Crystal, Space group, Functional, Remark, Result
TlMoF4, #15, r2SCAN+U, -, largest local moment 1.71 Bohr magnetons; saturation magnetisation μ_0M_s 0.00 T; energy of the lowest non-ferromagnetic order relative to the ferromagnetic state -4 meV per magnetic atom
Ca8PbBi5, I-4, r2SCAN+rVV10, -, largest local moment 0.58 Bohr magnetons; saturation magnetisation μ_0M_s 0.00 T; energy of the lowest non-ferromagnetic order relative to the ferromagnetic state -109 meV per magnetic atom
Sc2Fe3Al, #194, r²SCAN, -, largest local moment 2.42 Bohr magnetons; saturation magnetisation μ_0M_s 0.00 T; Fermi-level spin polarization magnitude 0.00 %; energy of the lowest non-ferromagnetic order relative to the ferromagnetic state -22 meV per magnetic atom
RuBe2, #194, r²SCAN, the magnetic order is undecided, largest local moment 0.32 Bohr magnetons; saturation magnetisation μ_0M_s 0.13 T; Fermi-level spin polarization magnitude 18 %; energy of the lowest non-ferromagnetic order relative to the ferromagnetic state 1 meV per magnetic atom
SrRhTeO6, #149, HSE06, the magnetic order is undecided, largest local moment 0.54 Bohr magnetons; saturation magnetisation μ_0M_s 0.09 T; energy of the lowest non-ferromagnetic order relative to the ferromagnetic state 0.0 meV per magnetic atom
Zr5Cd3, #123, r²SCAN, the magnetic order is undecided, largest local moment 0.48 Bohr magnetons; saturation magnetisation μ_0M_s 0.04 T; Fermi-level spin polarization magnitude 2 %; energy of the lowest non-ferromagnetic order relative to the ferromagnetic state 1 meV per magnetic atom
GdYCo4B4, #123, r²SCAN, the magnetic order is undecided, largest local moment 7.05 Bohr magnetons; saturation magnetisation μ_0M_s 0.00 T; Fermi-level spin polarization magnitude 0.00 %; energy of the lowest non-ferromagnetic order relative to the ferromagnetic state -2 meV per magnetic atom
CeAuAl4Ge2, #166, r²SCAN, the magnetic order is undecided, largest local moment 1.04 Bohr magnetons; saturation magnetisation μ_0M_s 0.00 T; Fermi-level spin polarization magnitude 66 %
PrCo3Ni2, #191, r²SCAN, 4f moments left out, largest local moment 1.87 Bohr magnetons; saturation magnetisation μ_0M_s 0.78 T; Fermi-level spin polarization magnitude 68 %; energy of the lowest non-ferromagnetic order relative to the ferromagnetic state 15 meV per magnetic atom
ZnMnCr4S8, #216, r²SCAN, -, largest local moment 4.07 Bohr magnetons; saturation magnetisation μ_0M_s 0.32 T; energy of the lowest non-ferromagnetic order relative to the ferromagnetic state -2.8 meV per magnetic atom
Sr2OsO3, Immm, r²SCAN, -, largest local moment 0.64 Bohr magnetons; saturation magnetisation μ_0M_s 0.00 T; Fermi-level spin polarization magnitude 0.00 %; energy of the lowest non-ferromagnetic order relative to the ferromagnetic state -92 meV per magnetic atom
ScFeCo2, #166, r²SCAN, -, largest local moment 2.80 Bohr magnetons; saturation magnetisation μ_0M_s 1.04 T; Fermi-level spin polarization magnitude 55 %; energy of the lowest non-ferromagnetic order relative to the ferromagnetic state 143 meV per magnetic atom